Simulation summary

| formula | symmetry | system | functional | result |
|---|---|---|---|---|
| CoNiSi | #216 | - | GGA-PBEsol | lattice parameter a 5.289 Å |
| CoAl | R-3m | (10-10) surface, 6.2 Å film | revPBE | mean density of states in a window of roughly ±0.2 eV centred on EF 0.954 states/eV per atom; DOS spin polarization near EF -34.60 %; largest local magnetic moment (spin contribution) 1.098 μ_B |